Calculated properties

compound, symmetry, case, method, distance from B to O (the nearest O among the neighbors of B and of its starting site) [Å], stretching force constant between B and O (the nearest O among the neighbors of B and of its starting site) [eV/Å²], distance from B to O (the 2nd nearest O among the neighbors of B and of its starting site) [Å], stretching force constant between B and O (the 2nd nearest O among the neighbors of B and of its starting site) [eV/Å²], distance from B to O (the 3rd nearest O among the neighbors of B and of its starting site) [Å], stretching force constant between B and O (the 3rd nearest O among the neighbors of B and of its starting site) [eV/Å²]
monoclinic hafnium oxide, P2_1/c, "B at the Hf position, net charge -1, off-centre B in the optimised geometry, akin to an interstitial with an adjacent vacancy", hybrid DFT (HSE06), 1.36, 26.6, 1.37, 23.9, 1.40, 20.4